Simulation summary

FeLiP (P4/nmm, #129), Cr-on-Fe substitution, x_Cr = 12.5% by TPSS => density of states within about 0.4 eV of the Fermi level 0.483 states/eV per atom, spin polarisation near the Fermi level -27.59 %, net spin moment of the cell 4.038 μB, largest spin moment on one atom 1.381 μB
TiSb2 (titanium diantimonide) (I4/mcm, #140) by LDA (remark: doubtful: the average over energy may be far from the value at the Fermi level itself, and can even change the other way) => density of states within about 0.4 eV of the Fermi level 0.419 states/eV per atom
Pt (platinum) by PBE (remark: doubtful) => density of states within about 0.4 eV of the Fermi level 1.575 states/eV per atom
CGeSi2 (P63mc, #186) by GFN1-xTB (tight binding) => density of states within about 0.4 eV of the Fermi level 0.127 states/eV per atom
VNb2CN2 (P-6m2), Sb substituting for V, 1 in 4 by SCAN => density of states within about 0.4 eV of the Fermi level 0.424 states/eV per atom
AgGa2 (P4/mmm), neutral Ag vacancy, 24-atom cell by PBE => density of states within about 0.4 eV of the Fermi level 0.375 states/eV per atom
C16 NiZr2 (I4/mcm, #140), neutral C interstitial defect, 24 atoms per supercell by PBE => density of states within about 0.4 eV of the Fermi level 1.109 states/eV per atom
rock-salt hafnium monocarbide (Fm-3m, #225) by WC => density of states within about 0.4 eV of the Fermi level 0.148 states/eV per atom
B2Ga4P5Sb (P3m1, #156), neutral P on the B site (site 2 of 2), 36 atoms per supercell by r2SCAN+D3(BJ)-ATM => density of states within about 0.4 eV of the Fermi level 0.109 states/eV per atom
O4RuW (P-421m, #113), neutral O monovacancy (next to 1 Ru and 2 W), 24 atoms per supercell by vdW-DF2 => density of states within about 0.4 eV of the Fermi level 0.271 states/eV per atom
IrPd2PtSi4 (Pm, #6), neutral Pd monovacancy (next to 2 Pd, 2 Pt and 6 Si), 32 atoms per supercell by r2SCAN+rVV10 => density of states within about 0.4 eV of the Fermi level 0.221 states/eV per atom
HfTa4C5 (tetratantalum hafnium pentacarbide) (C2/m, #12), neutral N interstitial defect, 30 atoms per supercell by PBE => density of states within about 0.4 eV of the Fermi level 0.265 states/eV per atom
TaWMoP3 (P3m1), neutral H interstitial, 24-atom cell by WC => density of states within about 0.4 eV of the Fermi level 0.399 states/eV per atom
Au2Bi2InSn (R3m, #160), As-on-Bi substitution (site 1 of 2), x_As = 12.5% by PBEsol => density of states within about 0.4 eV of the Fermi level 0.411 states/eV per atom
C3W2Zr2 (R3m, #160), neutral W monovacancy (site 1 of 2), 28 atoms per supercell by PBEsol => density of states within about 0.4 eV of the Fermi level 0.357 states/eV per atom
Al2CoRh (P4/mmm, #123) by vdW-DF2 => density of states within about 0.4 eV of the Fermi level 0.356 states/eV per atom, spin polarisation near the Fermi level 15.48 %, largest spin moment on one atom 0.281 μB
Co2IrNiSi4 (Pm, #6) by PBEsol => density of states within about 0.4 eV of the Fermi level 0.394 states/eV per atom
GeRu2Si (P4/mmm, #123) by PBEsol => density of states within about 0.4 eV of the Fermi level 0.193 states/eV per atom
NbScSe2Te2, Sn-on-Sc substitution in a sheet, x_Sn = 16.7% by PBE => density of states within about 0.4 eV of the Fermi level 0.422 states/eV per atom
Nb2S3Se (P3m1, #156), neutral Se monovacancy, 24 atoms per supercell by optB88-vdW (remark: doubtful) => density of states within about 0.4 eV of the Fermi level 0.555 states/eV per atom
CMoNNb (P3m1, #156), neutral C monovacancy, 36 atoms per supercell by PBE => density of states within about 0.4 eV of the Fermi level 0.375 states/eV per atom
CdPd15Si8 (Cm) by PBEsol => density of states within about 0.4 eV of the Fermi level 0.231 states/eV per atom
HfN2Zr (P-1, #2), neutral N monovacancy (next to 4 Hf and 2 Zr), 32 atoms per supercell by r2SCAN => density of states within about 0.4 eV of the Fermi level 0.315 states/eV per atom
Bi2La (Cmce, #64) by rev-vdW-DF2 (remark: doubtful) => density of states within about 0.4 eV of the Fermi level 0.464 states/eV per atom
Ta6SnPb (Pm-3) by PBE (remark: doubtful) => density of states within about 0.4 eV of the Fermi level 0.883 states/eV per atom
C7Ta5Zr2 (C2/m, #12) by r2SCAN+D3(BJ) => density of states within about 0.4 eV of the Fermi level 0.273 states/eV per atom
PtPdSi2 (Pmn21), Co substituting for Pd, 25% Co by SCAN => density of states within about 0.4 eV of the Fermi level 0.248 states/eV per atom
Zr2SSeTe2 (P3m1) by LDA => density of states within about 0.4 eV of the Fermi level 0.472 states/eV per atom
ZrTa3C4 (P21/m), neutral Ta vacancy (site 2 of 3), 32-atom cell by PBE => density of states within about 0.4 eV of the Fermi level 0.251 states/eV per atom
CsCl-type RuSi by PW91 => density of states within about 0.4 eV of the Fermi level 0.156 states/eV per atom
CN2Ti3 (Immm, #71), neutral Ti monovacancy (site 2 of 2), 30 atoms per supercell by LDA => density of states within about 0.4 eV of the Fermi level 0.270 states/eV per atom
CNSc2 (P4/mmm, #123) by WC => density of states within about 0.4 eV of the Fermi level 0.430 states/eV per atom